Simulation summary

Formula, Symmetry, Case, Theory, Result
Ca₃Cu₂P₄Zn₂, "P3̄m1, no. 164", "(101̄1) surface plane, Ca (out of CaP) termination above Cu, P (out of CaP) and P, from the bulk band edges", HSE, electron affinity 1.68 eV
orthorhombic N₅Ta₃, -, "point defect Sb_Ta, 8f site at (0, 0.13, 0.56), in equilibrium with the host's decomposition products", r²SCAN with HSE06 band edges, formation energy with Fermi level in mid gap 3.56 eV
hexagonal La₂O₃, -, point defect Mo_La, HSE, zero phonon line (electron capture at charge +3) 2.96 eV; relaxation energy (electron capture at charge +3) 1.14 eV; mean phonon energy (electron capture at charge +3) 79 meV; lower bound on the Huang Rhys factor (electron capture at charge +3) 14.6; classical barrier to nonradiative capture (electron capture at charge +3) 0.72 eV; emission peak if radiative (electron capture at charge +3) 1.81 eV
M-LiO₈Ta₃, -, "(010) surface plane, 2 O termination above 2 O and Ta", r²SCAN, filled surface states above valence top 0.14 eV; tensile surface stress averaged over directions 0.9 N/m
orthorhombic As₂O₅, -, "point defect V_O, site at 0.1 0.32 0.54, multiplicity 4, Wyckoff letter a", r²SCAN with HSE06 band edges, transition level above valence band (+2/+1) 2.52 eV; transition level below conduction band (+2/+1) 1.25 eV; transition level above valence band (+1/0) 2.56 eV; transition level below conduction band (+1/0) 1.21 eV; transition level above valence band (0/-1) 3.23 eV; transition level below conduction band (0/-1) 0.54 eV
Zr6PtSb2, P-62m, "(11-20) surface, ending in Zr over 2 Zr", r²SCAN, work function 3.77 eV
La2Zr2O7, Fd-3m, "La vacancy, in the growth that favours it most", r²SCAN with HSE06 band edges, formation energy with Fermi level at valence band top (charge +3) 3.13 eV; formation energy with Fermi level at valence band top (charge +2) 3.51 eV; formation energy with Fermi level at valence band top (charge 0) 5.56 eV; formation energy with Fermi level at valence band top (charge -3) 8.81 eV
FeNiSb₂Ti₂, "R3m, no. 160", "(0001) surface plane, Ti termination above Fe, from the bulk band edges", HSE, electron affinity 2.42 eV